DFT results

[LAK on r²SCAN geometries] Ge (Fd-3m) with As on 3.12% of the Ge sites (1.4×10²¹ cm⁻³), periodic array of neutral dopants, at the undoped r2SCAN lattice, no spin-orbit coupling, conduction band edge taken at L (remark: not checked against measurements): undoped-host Γ-valley offset EΓ − Ec = 0.032 eV, doping-induced shift of the Γ valley relative to the conduction band edge = -0.142 eV, height of the valley at 0.81 of the Γ-to-X distance above the bottom of the conduction band in the pure host = 0.301 eV, Δ(E_valley − Ec), doped minus undoped, for the CB valley at 0.81 of Γ→X = 0.022 eV
[ωB97X-D3(BJ)] gaseous Ru(CO)3(NCMe)⁺, doublet, cation of: (acetonitrile)tricarbonylruthenium: highest spin population of a single coordinated CO from Hirshfeld analysis = 0.01, Hirshfeld spin population on the acetonitrile ligand = 0.01
[HSE06 ΔSCF on r²SCAN geometries] amorphous In-Ga-O with In:Ga = 1:2, O atom (of a hydroxyl; neighbours Ga at 1.92 Å (which has 5 O), Ga at 2.04 Å (5 O); H at 0.973 Å; 0.97 Å from the defect) at interstitial H (charge +1; as a hydroxyl; nearest metals Ga at 2.4 Å, Ga at 2.4 Å, Ga at 2.7 Å, Ga at 2.8 Å and Ga at 3.0 Å) (remark: a learned potential made the glass; includes a lasting rearrangement of the glass; without the cell's charged background, about 0.2 eV higher per unit of positive charge): oxygen 1s core-level binding energy minus its mean value in the film without defects = 0.96 eV
[LDA on r²SCAN geometries] hexagonal Cd1 S1 [P63mc], shear displacement of 1/3[-12-10] across the (10-10) slip plane, glide between the more closely spaced pair of atomic layers, 1.20 Å apart (remark: not checked against measurements): unstable SFE with both in-plane and out-of-plane relaxation = 1035 mJ/m²
[HISS] H at an interstitial site in a-Ga2O3, 180-atom model no. 8, EF = E_CBM, chemical potential from ½H2 (remark: a learned potential made the glass; the activation energy is too high, to judge by measurements; the highest saddle's energy is only estimated): formation plus migration energy for long-range diffusion, from the lowest-energy site, charge state +1 = 1.79 eV
[r²SCAN+rVV10] Gd-substituted wurtzite Ga0.75Sc0.25N (8.33% cation-site substitution), 0 GPa, Ga32Sc12Gd4N48 quasirandom supercell, single configuration: theoretical density = 5.630 g cm⁻³, effective polar phonon frequency normal to the c axis = 521 1/cm, effective polar phonon frequency parallel to c = 440 1/cm
[r²SCAN+rVV10] bare Mo(110), reaction MoO2Cl2 → MoOCl2* + O* at a full inhibitor layer of butanoic acid (bound by nPrCOOH → C4H7O* + O* + ½ H2; 3.9 per nm²), 1.54 nm² cell (remark: the inhibitors move aside, over an unknown barrier): shorter of the two reacting Mo-O distances at the TS = 2.10 Å, longer reacting Mo-O distance at the transition state = 2.53 Å
[HSE06 ΔSCF on r²SCAN+rVV10 geometries] α-cristobalite SiO2(101) with 4.9 Q³ silanols/nm², C atom (in C5H15N2Si; bonded to 3 H and N; one of 4 alike) of the adsorbed product of the step O-H* + SiMe2(NMe2)2 → O-SiMe(NMe2)2* + CH4, adsorption density 0.61 nm⁻² (remark: not checked against measurements; the product may have lower forms): ΔEb(C 1s) vs. C bound to 3 H and one N in gaseous (CH3)2Si[N(CH3)2]2 = 0.11 eV
[r²SCAN+rVV10] Cr(CO)6 adsorbed on Si(111)-(1×1)-H with monolayer H termination of the top Si atoms, molecular adsorbate, areal density 0.87 nm⁻² (remark: not checked against measurements): E_ads (negative for stable adsorption) = -0.27 eV
[r²SCAN ΔSCF] sinoite (Si2N2O), substitutional Al impurity at the Si site adjacent to H at an interstitial site, charge 0, atom: O with 1 Si at 1.59 Å and 1 Al at 1.70 Å, 1.7 Å from the defect (remark: such values missed their lab check): ΔBE(O 1s) vs. defect-free bulk = -0.94 eV, initial-state component of the oxygen 1s XPS chemical shift, referenced to the defect-free host = -0.93 eV, final-state contribution to the O 1s core-level shift relative to the perfect crystal = -0.01 eV
[PBEsol on rescaled r²SCAN geometries] hexagonal B2 Ta1 [P6/mmm], bound H–vacancy pair, with the vacancy on the B site,, H coordinated by 3 Ta and 4 B, vacancy formation energy included, H referenced to H2 gas and removed B to elemental B (remark: not checked against measurements; the real crystal is probably full of vacancies, unlike this ideal one): solution energy E_sol excluding zero-point energy = 0.48 eV, E_sol incl. r2SCAN ZPE = 0.56 eV
[DFT-r2SCAN] 4H-SiC, substitutional Cl impurity at the C site, 2b site, CN = 4 (Si), d_avg = 1.88 Å (remark: this charge state isn't settled): distance between Cl and its nearest neighbor Si in the +2 charge state = 2.26 Å, Δr(Cl) from the lattice site, q = +2 = 0.01 Å, distance between Cl and its nearest neighbor Si in the 0 charge state = 2.26 Å, Δr(Cl) from the lattice site, q = 0 = 0.02 Å, distance between Cl and its nearest neighbor Si in the -1 charge state = 2.20 Å, Δr(Cl) from the lattice site, q = -1 = 0.01 Å
[DFT-HSE06] baddeleyite-type HfO2, substitutional F impurity at the O site adjacent to F at an interstitial site, charge +1, spin 1/2, on the O site with 3 Hf at a mean 2.08 Å, about C1 symmetry, nucleus: Hf with 6 O at 2.04 to 2.22 Å and 2 F at 2.22 to 2.43 Å, 2.21 Å from the atom with the most spin (remark: a lower, rearranged state exists; the isotropic part lacks core polarization): ¹⁷⁷Hf isotropic hyperfine parameter a_iso = -8.76 MHz, axial part (A∥ − A_iso)/2 of the ¹⁷⁷Hf hyperfine tensor = 0.95 MHz
[rev-vdW-DF2] gaseous Ti(C8H14NO2)2(OiPr)2 (C8H14NO2 has SMILES CCN(CC)C(=O)C=C(C)[O-]), from the crystal with space group P21/c, 4 formula units per primitive cell, hypothetical packing copied from the Zr analogue: molecular dipole moment = 8.46 D, average Ti-O bond distance = 1.974 Å
[DFT-HSE06] SiO2/4H-SiC (polar faces, model 4), C atom (bonded to 1 N at 1.52 Å and 3 Si at 1.96 to 1.99 Å; bonded to the added N; 1.3 Å into the 4H-SiC from the interface at the Si face (0001) of 4H-SiC) at a C dangling bond (backed by three C, a C on a Si site of the top layer) with N in place of the C (charge +1; spin moment 1 μB; 1.1 Å into the 4H-SiC from the interface at the Si face (0001) of 4H-SiC) in a stack (remark: one small model of the interface): net charge on C from ground-state IAO population analysis = -0.65 e
[r²SCAN-D4/SMD//B3LYP-D4] reaction in water with reactants H2SO4 and Si(OH)2(OSiH3)2 and products Si(OH)2(OSiH3)(OS(O)2(OH)) and SiH3(OH), in pure water, 1 M undissociated molecules, continuum solvation only (remark: checked against only a few measurements): ΔG of reaction (25 °C) = 21.6 kJ/mol
[DFT-r2SCAN] cubic Cu2 Ge1 Li1 [Fm-3m] (remark: not checked against measurements): percentage Li s character of the projected density of states at the Fermi level = 1 %, Li p-state weight in the summed PDOS at EF = 2 %, percentage Cu s character of the projected density of states at the Fermi level = 7 %, Cu p-state weight in the summed PDOS at EF = 8 %, Cu d contribution to the projected density of states at the Fermi level = 27 %, percentage Ge s character of the projected density of states at the Fermi level = 4 %
[CCSD(T)//ωB97X-D3(BJ)] gas-phase dissociative electron attachment e⁻ + In(dmp) → In + dmp⁻, dmp: 3-dimethylaminopropyl (remark: not checked against measurements): thermodynamic threshold energy at 0 K = 2.46 eV
[DFT-r2SCAN] low-density amorphous InGaZnO4 (4.75 g/cm³), O atom (neighbours Ga at 1.83 Å (which has 4 O), Zn at 1.96 Å (4 O), In at 2.11 Å (3 O); 1.76 Å from the defect) at an O vacancy (charge +1; the missing O was bonded to 1 In, 1 Ga and 2 Zn; nearest metals Zn at 2.1 Å, Ga at 2.2 Å, In at 2.4 Å, Zn at 2.9 Å and Zn at 2.9 Å) (remark: not checked against measurements; a learned potential made the glass; this form is never the stable one in HSE06): Fermi contact coupling A_iso of ¹⁷O = -70.3 MHz, ¹⁷O HFC tensor principal value of least magnitude = -59.0 MHz, principal value of A(¹⁷O) with the second-largest magnitude = -59.6 MHz, largest-magnitude principal component of the oxygen-17 hyperfine interaction = -92.2 MHz
[transition-state theory on rev-vdW-DF2//r²SCAN+rVV10 (no better than guessing on published processes)] clean Mo(110) surface versus an a-SiO2 surface with 4.1 OH groups per nm², initial uptake of dicarbonyl(cyclopentadienyl)(ethyl)ruthenium with no inhibitor, at 10 Pa precursor (remark: this method missed its lab check on sticking probabilities; first steps on ideal surfaces, not a film's selectivity; one patch of a glass that a learned potential made; the slab has a lower form; this approach missed its lab check on selectivity; uptake on Mo(110) may be too high; uptake on SiO2 is rough): log10(R_Mo(110)/R_SiO2) for uptake at 150 °C = 6.7, log10(R_Mo(110)/R_SiO2) for uptake at 250 °C = 6.4, log10(R_Mo(110)/R_SiO2) for uptake at 350 °C = 6.2
[rev-vdW-DF2 on r²SCAN+rVV10 geometries] amorphous SiOₓ with x = 1.5 (modelled as Si44O66), reaction Si-Si + H2O → Si-OH + H-Si of one molecule with one Si-Si bond, at one 2.42 Å bond picked for a low transition state and for a low product, with the attacked Si bonded to 2 O and 2 Si, and the leaving Si to 2 O and 2 Si at angles of 102°, 111° and 117° to the bond (remark: barely checked against measurements; the glass is a bond-switching model; probably about 0.2 eV too low, to judge by coupled cluster on molecules): ΔE‡ (relative to the separated gas molecule and glass) = 1.02 eV, E_act with respect to the molecule's most favorable state next to the bond = 1.26 eV
[ωB97M(2) with measured sublimation enthalpies and rev-vdW-DF2's formation energy of the solid] reaction Pt(acac)2(g) + SiH3N(CH3)2(g) → PtSi(s) + 2 CH3C(O)CHCCH2(g) + CH3NCH2(g) + H2(g) + 2 H2O(g), acac: acetylacetonate (remark: the same calculation in ωB97M-V missed its lab check): enthalpy change of the reaction at 298 K = 1.94 eV
[r²SCAN+rVV10] wurtzite AlN with Sc on an Al site paired with a vacant N site at the 180° domain wall on (11-20), armchair inversion domain wall kept flat as it moves, net defect charge +1, positions (0.333, 0.667, 0) and (0.333, 0.667, -0.5) in the non-polar parent unit cell, 107 Å² of wall per defect pair (remark: not checked against measurements): domain-wall motion barrier without the defect, for the same wall area = 2.042 eV
[RPBE//r²SCAN+rVV10] clean Ru(0001) surface, reaction BuCN → C5H8N* + H* (by C-H scission; BuCN = pentanenitrile), 1.01 nm² of surface per supercell (remark: not checked against measurements): ΔEr for forming the adsorbed products from the non-interacting reactants = 0.04 eV